Q: What does r2SCAN give for MgCu6Al [Amm2]?
A: The lattice constant a is 4.250 Å, the unit-cell parameter b is 5.201 Å, the unit cell dimension c is 9.016 Å, the theoretical density is 7.208 g cm⁻³, the ⟨dNN⟩ is 2.563 Å and the mean Mg–neighbor distance (12 nearest neighbors) is 2.616 Å.